Computed values

We ran r2SCAN on YCo2GeP in I4mm and found that its V$_{zz}$ at the Y nucleus is -2.80 ×10²¹ V/m², its Y-site field-gradient asymmetry parameter is 0.00, its V$_{zz}$ at the Co nucleus is -1.96 ×10²¹ V/m², its Co-site field-gradient asymmetry parameter is 0.22, its Co quadrupolar coupling magnitude is 19.9 MHz and its highest nuclear quadrupole resonance frequency of cobalt is 4.24 MHz. We ran r²SCAN+rVV10 on PbU$_{2}$Se$_{5}$ in P2$_{1}$/c, No. 14 and found that its V$_{zz}$ at the Pb nucleus is -18.6 ×10²¹ V/m² and its Pb-site field-gradient asymmetry parameter is 0.43.